{"compound": "triclinic LaY6MoSi8O28", "space_group": "P1", "method": "r2SCAN", "elastic shear modulus [GPa]": 58, "Young's modulus E [GPa]": 149}